DFT results

| Compound | System | Functional | Remark | Result |
|---|---|---|---|---|
| slab model of the monoclinic Hf0.5Zr0.5O2 (-111) surface (P21/c, free-standing, 2 cation layers) | Hf and Zr in alternate planes, with 4 × (O replaced by 2 F) on each face per 44 Å² cell | r²SCAN+rVV10 | not checked against measurements; it may have no barrier to the lower form; only metastable | out-of-plane distance between metal-ion layers 1 and 2, numbered from the termination with the higher vacuum level 3.357 Å |
| freestanding ZrO2 membrane with (101) faces and 8 cation layers, derived from the polar oIII polymorph (Pca2_1) | polar axis c, with 3 H2O taken up on each face and 1 × (H⁺ taken off on the positive face and H⁺ added on the negative face) per 37 Å² cell | r²SCAN+rVV10 | not checked against measurements | interlayer separation Δz between cation planes 1 and 2 (plane 1 at the positive polar surface) 1.654 Å; interlayer separation Δz between cation planes 2 and 3 (plane 1 at the positive polar surface) 1.913 Å; interlayer separation Δz between cation planes 3 and 4 (plane 1 at the positive polar surface) 1.791 Å; interlayer separation Δz between cation planes 4 and 5 (plane 1 at the positive polar surface) 1.838 Å; interlayer separation Δz between cation planes 5 and 6 (plane 1 at the positive polar surface) 1.821 Å; interlayer separation Δz between cation planes 6 and 7 (plane 1 at the positive polar surface) 1.840 Å |
| slab model of the monoclinic HfO2 (001) surface (P21/c, free-standing, 6 cation layers) | with 1 × (O added as a peroxide) on each face per 26 Å² cell | r²SCAN+rVV10 | not checked against measurements | distance between cation planes 1 and 2, counting inward from the surface (average of top and bottom faces) 2.611 Å; distance between cation planes 2 and 3, counting inward from the surface (average of top and bottom faces) 2.610 Å; distance between cation planes 3 and 4, counting inward from the surface (average of top and bottom faces) 2.609 Å |